Computed values

Crystal & Space group & System & Theory & Remark & Result \\
\hline
reaction Ni(Me-amd)* → Ni* + Me-amd* on Ni/Si-terminated NiSi(111) & - & Me-amd: N,N'-dimethylacetamidinate & optB88-vdW//rev-vdW-DF2 & the same calculation in rev-vdW-DF2 missed its lab check & activation energy (Ea) relative to the adsorbed reactant state 0.62 eV \\
CH2CCH2(a) → CH2CCH(a) + H(a) on the Si-terminated (111) face of NiSi2 & - & - & rev-vdW-DF2 & this method missed its lab check & activation energy (Ea) relative to the adsorbed reactant state 1.59 eV; ETS − E(gas-phase reactant) -0.45 eV \\
non-crystalline In-Zn oxide of metal composition In:Zn = 1:1 & - & In atom (bonded to 6 O; 2.59 Å from the defect) at interstitial H (charge +1; as a hydroxyl; nearest metals In at 2.3 Å, Zn at 2.5 Å, In at 2.6 Å, In at 2.6 Å and In at 2.9 Å) & r2SCAN & such values missed their lab check, which had only other elements; a learned potential made the glass & ¹¹⁵In quadrupolar coupling constant C_Q -192 MHz; quadrupole asymmetry parameter η 0.27 \\
a-Y2Si2O7 & - & reaction Y-O + H2O → Y-OH + H-O of one molecule with one Y-O bond, 3 typical bonds, averaged & r²SCAN on r²SCAN+rVV10 geometries & the same calculation in r2SCAN+rVV10 missed its lab check on reaction energies; a learned potential made the glass; the search is unsure in glasses with a metal; many such bonds gave no path; at some sites the attacked bond doesn't fully break & ΔE_rxn (vs. free molecule + empty glass, negative = favourable) 0.30 eV \\
TaN (tantalum mononitride) & P-6m2 & freestanding 0.72 nm thick membrane with (0001) surface orientation, made, ordered array of 6.7 chlorine adatoms per nm² on the upper face of 5 atomic layers ending in tantalum on both sides & r2SCAN & a slightly lower magnetic state may exist & density of states at the Fermi energy per conductor atom 0.379 states/(eV atom) \\
InGaZnO4 (IGZO) & P2/m & fluorine–hydrogen complex (F_i–H_i), ordered cation arrangement, net magnetization 1 μB (q = +1), 0 μB (q = 0) & DD-r²SCAN & the same atoms are lower as another defect; such values missed their lab check & emission bandwidth at 0 K for electron capture by a center of charge +1 0.56 eV \\
an adatom of Y on free-standing monolayer 2H-MoS2 & - & - & dielectric-dependent range-separated hybrid r²SCAN & the same atoms are lower as another defect; such values missed their lab check & E(+1/0) - E_VBM 1.74 eV; E_CBM - E(+1/0) 1.01 eV; (+1/0) charge transition level relative to the vacuum level -4.92 eV; E(0/-1) - E_VBM 2.59 eV; E_CBM - E(0/-1) 0.17 eV; (0/-1) charge transition level relative to the vacuum level -4.07 eV \\
wz-AlN with a cation-site Sc concentration of 16.7% & - & unstressed single-domain crystal, disorder represented by a single Al40Sc8N48 quasirandom cell & PBEsol & - & elastic constant C11 330 GPa; elastic constant C12 143 GPa; elastic constant C13 124 GPa; elastic constant C33 260 GPa; elastic constant C44 102 GPa \\
Cl segregated to the coincidence interface between Mo(110) and Si-terminated 3C-SiC(111) & - & Γ = 1/0.84 atoms/nm², 6:5 interface supercell, twisted by 19.5°, SiC lattice strained 2.3% and 0.2% & PBEsol & not checked against measurements; an idealized interface, with no sites tried inside the SiC & ΔE_seg for the most stable segregation site, bulk Mo substitutional reference (negative = attractive) -2.12 eV \\
HfO2 & P21/c & baddeleyite structure, axes a < b < c, β = 100°, in shear on (110) along [00-1], other stresses relaxed & r2SCAN & - & Cauchy shear stress at 12.2% shear strain 8.42 GPa \\
pair of neutral C and Ta atoms in vacuum & - & lowest state found, E(AB) − E(A) − E(B) & scalar-relativistic CCSD(T) & not checked against measurements & interaction energy at a separation of 0.2 Å 6991.2 eV; interaction energy at a separation of 0.25 Å 4249.7 eV; interaction energy at a separation of 0.3 Å 2768.3 eV; interaction energy at a separation of 0.35 Å 1869.1 eV; interaction energy at a separation of 0.4 Å 1292.1 eV; interaction energy at a separation of 0.45 Å 915.9 eV \\
gaseous ZnMe(NSi2H6) & - & name: (disilylamido)(methyl)zinc & PBE0-D3(BJ)//ωB97X-D3(BJ) & not checked against measurements & vertical ionization energy 9.02 eV; adiabatic ionization energy 8.56 eV; adiabatic electron affinity 0.20 eV; vertical detachment energy (VDE) of the anion 1.39 eV \\
the gas-phase reaction Ba(OtBu)2 → Ba(OtBu) + OtBu & - & - & a collision-limit estimate on ωB97M-V//PBE0-D3(BJ) & not checked against measurements & log10 of an upper bound on the high-pressure rate constant in s⁻¹ at 200 °C -26.3; log10 of an upper bound on the high-pressure rate constant in s⁻¹ at 300 °C -18.5; log10 of an upper bound on the high-pressure rate constant in s⁻¹ at 400 °C -13.1 \\
amorphous In-Ga-Zn oxide (In:Ga:Zn = 1:4:1) & - & O atom (bonded to 2 In, 1 Ga and 1 Zn; 3.52 Å from the defect) at interstitial H (charge +1; as a hydroxyl; nearest metals In at 2.5 Å, In at 2.7 Å, Ga at 3.0 Å, In at 3.2 Å and In at 3.3 Å) & HSE06 on r²SCAN geometries & such values missed their lab check; a learned potential made the glass & ¹⁷O quadrupole coupling C_Q (eQV_zz/h) -3.69 MHz \\
freestanding (001)-oriented Hf0.5Zr0.5O2 thin film 3 cation layers thick, cut from the ferroelectric orthorhombic Pca2_1 phase & - & polar axis c, Hf and Zr in alternate planes, 1×2 cell, with 1 × (O²⁻ added on the positive face and O²⁻ taken off on the negative face) per 53 Å² cell, faces named by its polarization as cut & HSE06 on r²SCAN+rVV10 geometries & not checked against measurements; the film left that phase as it relaxed, and what it became depends on the search & surface excess energy per unit area relative to the parent crystal, averaged over both sides 1.313 J m⁻²; relative energy with the bulk monoclinic (P21/c) phase set to zero 789.4 meV per cation; per-pair energy of adding charges to the surfaces of the bare film (negative means energetically favourable) -5.562 eV; vacuum level difference between the polar faces (positive minus negative) 0.49 eV \\
P21/c ZrO2 & - & in-plane lattice fixed to the polar phase's (011) plane at -1% biaxial strain, most stable orientation of this phase & r²SCAN+rVV10 & - & volumetric mass density 5.673 g cm⁻³; effective IR-active phonon frequency 315 cm^-1 \\
HfN (hafnium mononitride) & Fm-3m & nickel-on-hafnium substitution & r2SCAN & not checked against measurements & dissolution energy of Ni with elemental bulk Ni and Hf as reference states 2.85 eV \\
the second transition state in the aqueous cleavage of the Si-F bond of Si(OSiH3)3-F (a cluster model of fluorinated SiO2) by water & - & 3 further explicit waters, in pure water, associative path; at this point: 3 H transfers & ωB97M-V/SMD//B3LYP-D4 & - & bond order (Wiberg) of the Si–F linkage to the departing fragment 0.46; IAO net charge q(Si) of the central atom 1.89 e; partial charge on the leaving fluorine from intrinsic atomic orbital analysis -0.63 e \\
COH adsorbed on Rh(111) precovered with 6.0 O per nm² & - & 1.01 nm² cell & r²SCAN+rVV10//rev-vdW-DF2 & the same calculation in rev-vdW-DF2 missed its lab check on clean surfaces; the slab's lower magnetic state isn't used & formation energy relative to CH4(g), H2O(g) and H2(g) 1.02 eV; change in adsorption energy relative to the clean surface (positive = weaker binding) 0.12 eV \\
Ni2Si (dinickel silicide) & Pnma & native nickel interstitial & RPBE + transition-state theory with r²SCAN vibrations & the same calculation in r2SCAN missed its lab check on diffusion in compounds & log10 of the defect diffusion coefficient along the a axis in cm²/s at 300 °C -4.9 \\
amorphous In-Ga-Zn oxide (In:Ga:Zn = 1:3:2) & - & random atom, defect-free & LAK ΔSCF on r²SCAN geometries & not checked against measurements; a learned potential made the glass & highest of 48 site-resolved oxygen 1s binding-energy shifts, with the oxygen mean in the defect-free film taken as zero 0.95 eV; 1-standard-deviation spread of the O 1s XPS chemical shift over 48 sites 0.43 eV; mean core-level binding-energy shift ΔEB of O 1s (12 sites bonded to 2 Ga and 1 Zn, zero at the O average of the defect-free film) 0.20 eV; mean O 1s core-level binding-energy shift over the 6 sites bonded to 3 Ga (relative to the O mean in the defect-free film) 0.46 eV; mean core-level binding-energy shift ΔEB of O 1s (3 sites bonded to 2 In and 1 Ga, zero at the O average of the defect-free film) -0.51 eV; mean core-level binding-energy shift ΔEB of O 1s (6 sites bonded to 1 In and 2 Ga, zero at the O average of the defect-free film) 0.13 eV \\
wurtzite Al0.67Sc0.33N with Y on 16.7% of the cation sites & - & (0001) film at 0% biaxial strain, one quasi-random Al24Sc16Y8N48 cell & r²SCAN+rVV10 & not checked against measurements & piezoelectrically stiffened longitudinal sound velocity along the c axis 7.79 km s⁻¹ \\
Si(110), with one H on each top Si atom & - & O atom (in Cl2HMoO2; bonded to Mo) of reacted MoO2Cl2 (turned into Cl2HMoO2 (with H from the slab, on Si)), coverage 0.80 per nm² & PBEsol ΔSCF on r²SCAN+rVV10 geometries & not checked against measurements; other products may be lower; less sure, as electrons probably drifted into a level that the hole pulls down & ΔBE(O 1s) vs. O bonded to Mo in MoO2Cl2(g) -2.55 eV \\
polar orthorhombic (Pca21) ZrO2 with Ba on 3.12% of the cation sites and compensating vacancies on 1.56% of the O sites & - & clamped to the polar phase's (001) plane at -2% biaxial strain, in its own lowest orientation, one quasi-random Zr31BaO63 cell & r²SCAN+rVV10 & not checked against measurements & shortest cell edge in the pseudocubic setting 4.961 Å; bpc (apc ≤ bpc ≤ cpc) 5.186 Å; max(apc, bpc, cpc) 5.310 Å \\